Computed values

formula & symmetry & system & theory & remark & smallest-magnitude principal value of the ¹⁷O hyperfine tensor [MHz] & ¹⁷O principal hyperfine coupling constant (middle by magnitude) [MHz] & ¹⁷O A-tensor eigenvalue of largest magnitude [MHz] & core spin-polarisation contribution to A_iso(¹⁷O) [MHz] \\
\hline
ferroelectric orthorhombic hafnium(IV) oxide & - & Vac_O–Si_Hf center, charge +1, spin 1/2, on the O site with 4 Hf at a mean 2.18 Å, about C1 symmetry, nucleus: O with 4 Hf at 2.12 to 2.23 Å, 2.21 Å from the atom with the most spin & HSE & the electron may be partly the host's own & -9.45 & -9.61 & -21.3 & 2.17 \\
alpha-aluminum(III) oxide & R-3c & O_i–La_Al center, charge -1, spin 1/2, about C1 symmetry, nucleus: O with 3 Al at 1.79 to 1.86 Å and 1 La at 2.55 Å, 2.13 Å from the atom with the most spin & HSE & this charge is never the stable one & -14.9 & -15.0 & -43.1 & 7.33 \\